At the PBE0 level, InAl2GaP3Sb (Ima2) shows a computed bandgap energy of 1.95 eV.